{"compound": "gas-phase dissociative ionization e⁻ + MoCl2(NCMe)2 → MoCl2(NCMe) + MeCN⁺ + 2 e⁻", "system": "NCMe: acetonitrile", "method": "PBE0-D3(BJ)//ωB97X-D3(BJ)", "remark": "not checked against measurements", "0 K thermochemical threshold energy [eV]": 12.45}
{"compound": "a-SiO2 with a surface OH coverage of 4.1 per nm²", "system": "reaction O-[C3H9Si]* + MoF6 → O-MoF5* + [C3H9Si]F at a full inhibitor layer of (dimethylamino)trimethylsilane (bound by SiMe3(NMe2) + H* → SiC3H9* + C2H7N; 2.8 per nm²), less one molecule per cell,, surface cell area 1.45 nm², p = 10 Pa", "method": "transition-state theory on optB88-vdW//r²SCAN+rVV10", "remark": "not checked against measurements; an unconfirmed saddle; one patch of a glass that a learned potential made; the slab has a lower form; with estimated vibrations", "log10(k/s⁻¹) from the adsorbed state at 400 °C": -0.7}
{"compound": "gaseous Ru(allyl)I⁺", "system": "doublet, cation of: (allyl)iodoruthenium", "method": "ωB97X-D3(BJ)", "remark": "a ground state's spin is unsure", "ZPE correction [eV]": 1.977}
{"compound": "zinc blende gallium phosphide", "system": "H(i), charge -1, C3v symmetry, local vibrational mode: the 2nd highest of 2, a bend or wag of H across its bond to Ga, 2-fold degenerate", "method": "HSE06 at r²SCAN's lattice", "harmonic vibrational frequency (64-site supercell, single k-point) [cm^-1]": 838}
{"compound": "TaF5 + HCOOH → Ta(HCOO)F4 + HF (gas-phase protonolysis)", "method": "ωB97X-D3(BJ)", "ΔrS(298 K, 1 bar) [J/(mol K)]": -29.2, "ΔZPE_rxn [kJ mol⁻¹]": -6.1}
{"compound": "net deposition reaction RhH(PF3)4 (g) + 1⁄3 Si3H8 (g) -> RhSi (s) + 4 PF3 (g) + 11⁄6 H2 (g)", "method": "RPBE//rev-vdW-DF2", "remark": "this method missed its lab check, putting depositions too far uphill", "reaction energy (electronic) [eV]": -0.11, "reaction Gibbs energy at 200 °C with all gaseous species at partial pressures of 1 bar [eV]": -3.40, "reaction Gibbs energy at 300 °C with all gaseous species at partial pressures of 1 bar [eV]": -4.02, "reaction Gibbs energy at 400 °C with all gaseous species at partial pressures of 1 bar [eV]": -4.62}
{"compound": "polar orthorhombic (Pca21) HfO2 with Te on 6.25% of the cation sites", "system": "no applied stress, one quasirandom Hf30Te2O64 supercell, single-domain homogeneous reversal, Pbcm-mediated, O crossing from one side of the cation planes to the other", "method": "HSE06 on r²SCAN+rVV10 geometries", "calculated Eg (at the transition state) [eV]": 4.72}
{"compound": "gaseous Pb(OH)", "method": "ωB97M-V//PBE0-D3(BJ)", "ground-state spin multiplicity": 2}
{"compound": "a shorted capacitor of polar (Pca21) HfO2 (111) between Cu(111) electrodes", "system": "6 cation planes thick, fcc Cu strained to fit the film, abrupt single-domain model, polarization counted from cubic fluorite", "method": "r²SCAN+rVV10", "remark": "not checked against measurements", "minimum principal strain of the electrode matched to the film (tensile positive) [%]": -6.2, "algebraically larger principal strain of the electrode made commensurate with the film (compression negative) [%]": -3.7}
{"compound": "an extra Ga atom in amorphous AlN", "system": "charge 0, mean over cells' lowest sites", "method": "PBEsol on r²SCAN geometries", "remark": "not checked against measurements; a learned potential made the glass; charge or spin leaves the guest in some cells", "formation energy in the Ga-rich limit (bulk Ga reference) [eV]": 1.72, "E_sol (ref. free Ga atom) [eV]": -1.34}
{"compound": "gas-phase electron-impact dissociative ionization e + Fe(CO)4(PH3) → Fe(CO)3(PH3)⁺ + CO + 2e", "method": "ωB97M-V//ωB97X-D3(BJ)", "remark": "not checked against measurements; far from the other functionals; the double hybrid and the other functionals disagree; a ground state's spin is unsure", "0 K thermochemical threshold energy [eV]": 7.78}
{"compound": "amorphous In-Ga-Zn oxide (In:Ga:Zn = 2:1:1)", "system": "Zn atom (bonded to 3 O; 3.40 Å from the defect) at an O vacancy holding one H (charge -1; as H on metal; the missing O was bonded to 3 In and 1 Zn; nearest metals Zn at 1.9 Å, In at 2.2 Å, In at 2.2 Å, In at 2.8 Å and Zn at 3.5 Å)", "method": "LAK on r²SCAN geometries", "remark": "such values missed their lab check; a learned potential made the glass; it may ionize in a larger cell; metals trap two of the electrons, and in HSE06 such forms are almost never as stable as charge +1", "QCC C_Q for Zn-67 [MHz]": 57.3}
{"compound": "HfO2(-111) (monoclinic, clean surface)", "system": "C atom (in C4F5; bonded to 2 F and C, and to O of the surface) of reacted hexafluorobutadiene (split into C4F5 (on Hf and O) and F (on Hf)), θ = 0.76 nm⁻²", "method": "HSE06 ΔSCF on r²SCAN+rVV10 geometries", "remark": "not checked against measurements; other products may be lower", "C 1s core-level shift (CLS) from the line of C with bonds to 2 F and to C in gas-phase C4F6 [eV]": 0.56}
{"compound": "SiGe (F-43m) with Sb on 3.7% of the Ge sites (8.7×10²⁰ cm⁻³)", "system": "ordered alloy, periodic array of neutral dopants, at the undoped r2SCAN lattice, no spin-orbit coupling", "method": "r²SCAN", "remark": "not checked against measurements", "calculated host bandgap before doping [eV]": 0.774}
{"compound": "the reaction IrO2* → IrO* + O* on Ir(211)", "method": "r²SCAN+rVV10//rev-vdW-DF2", "remark": "this method puts whole depositions too far uphill", "energy of reaction with all species adsorbed separately [eV]": -0.86}
{"compound": "clean (010)-oriented NiSi surface (Pnma convention, b shorter than a and c)", "system": "surface Ni atom (bonded to 4 Si, and to O of the adsorbate; 0.1 Å above the adsorbate-free surface's top heavy atom) beside intact adsorbed HCOOH, θ = 0.89 nm⁻²", "method": "r²SCAN on r²SCAN+rVV10 geometries", "remark": "the thin slab distorts; the surface is metastable, as it has a lower form", "ground-state Bader charge of Ni [e]": -0.34, "net Bader charge of the core-ionized nickel atom, core-hole charge included [e]": 0.03}
{"compound": "SiN(CH3)2* + H* → HN(CH3)2* + Si* on Mo3Si (110), Si-terminated surface", "method": "optB88-vdW//rev-vdW-DF2", "remark": "the same calculation in rev-vdW-DF2 missed its lab check", "activation energy relative to the separately adsorbed reactants [eV]": 1.15}
{"compound": "Ir(Me-amd)(CO)2 adsorbed on Si-terminated IrSi(011) (axes b < a < c)", "system": "Me-amd: N,N'-dimethylacetamidinate", "method": "rev-vdW-DF2", "remark": "this method missed its lab check on binding energies", "harmonic free energy of adsorption at 10 Pa and 200 °C [eV]": -1.86, "harmonic free energy of adsorption at 10 Pa and 300 °C [eV]": -1.50, "harmonic free energy of adsorption at 10 Pa and 400 °C [eV]": -1.16}
{"compound": "amorphous InGaZnO4", "system": "Ga atom (neighbours O at 1.81, 1.84, 1.85 and 1.90 Å; nearest metal Zn at 3.05 Å; 3.14 Å from the defect) at interstitial H (charge 0; as H on metal; nearest metals Zn at 1.7 Å, In at 2.2 Å, Ga at 2.7 Å, Ga at 3.1 Å and Ga at 3.2 Å)", "method": "r²SCAN", "remark": "a learned potential made the glass; the structure isn't a minimum in HSE06; this method's Ga and In couplings were 30 to 70% too small in two measured radicals; the isotropic part lacks core polarization; this form is never the stable one in HSE06", "isotropic hyperfine parameter for ⁶⁹Ga [MHz]": -31.9, "smallest-magnitude principal value of the ⁶⁹Ga hyperfine tensor [MHz]": -30.4, "⁶⁹Ga hyperfine coupling Ayy (intermediate-magnitude principal value) [MHz]": -32.3, "largest-magnitude principal value of the ⁶⁹Ga hyperfine tensor [MHz]": -33.0}
{"compound": "boron nitride", "space_group": "F-43m, no. 216", "system": "(111) coherent twin boundary, rotational twin, 3% out-of-plane tensile strain, constant-stress energetics (work against the stress included)", "method": "PBEsol on r²SCAN geometries", "remark": "not checked against measurements", "fault energy per unit area [mJ/m²]": 30.1}
{"compound": "adsorbed CO on bare Ti(0001)", "system": "0.84 intact molecules per nm²", "method": "r²SCAN+rVV10", "remark": "this method missed its lab check; the slab's magnetism is unchecked; the slab's magnetism is probably much exaggerated", "adsorption energy (negative if bound) [eV]": -3.53}
{"compound": "adlayer of RuCp on Ru(10-11)", "system": "in-plane cell area 1.59 nm²", "method": "optB88-vdW//rev-vdW-DF2", "remark": "not checked against measurements; a forced packing, past saturation", "integral formation energy per adsorbate at 5.0 nm⁻², Ru(s)/CH4(g)/H2(g) references [eV]": 5.33}
{"compound": "beta-silicon nitride", "system": "As(N), charge +1, spin 1/2, on the N site with 3 Si at a mean 1.73 Å, about C3h symmetry, nucleus: Si with 4 N at 1.72 to 1.74 Å, 3.98 Å from the atom with the most spin, mean of 6 alike", "method": "HSE06", "remark": "this charge is never the stable one; the isotropic part lacks core polarization", "Si-29 contact hyperfine constant [MHz]": -0.74, "²⁹Si anisotropic HFCC A_aniso (A∥ = A_iso + 2A_aniso) [MHz]": -0.20}
{"compound": "W(C2H4)/W(110)", "method": "optB88-vdW//rev-vdW-DF2", "remark": "the same calculation in rev-vdW-DF2 missed its lab check", "E_f [reference phases: W(s), CH4(g), H2(g)] [eV]": 1.95}